{"compound": "TaMg2O4", "space_group": "P1", "method": "DFT-r2SCAN", "ΔEf [eV per atom]": -2.91}
{"compound": "Be3Ni4Co4Mn2Ba2Si3As4", "space_group": "I4/mmm", "method": "DFT-r2SCAN", "modulus of elasticity in shear [GPa]": 48, "Young's modulus [GPa]": 125}